Computed values

According to r²SCAN, NbWO₄ (P1̄) has a net magnetic moment of 0.00 μB/atom.